PbFe2S4 (I4/m) | MS-PBEl (remark: doubtful) | electron band mass 0.89 m_e
trigonal SnPAsO6 (P312) | HSE06 | electron band mass 0.41 m_e
monoclinic Cu2ZrSe3 (C2/m) | r2SCAN | electron band mass 0.82 m_e
AlNbO4 (F-43m) | PBEsol | electron band mass 2.28 m_e
orthorhombic SrCO3 (Imm2) | rMS-RPBEl | electron band mass 0.61 m_e
LaBiO2S (I4mm) | LDA | electron band mass 0.33 m_e
orthorhombic HfGeO4 (Pmn2_1) | PBEsol | electron band mass 0.38 m_e
CaBeF4 (I41/a) | PBEsol | electron band mass 0.56 m_e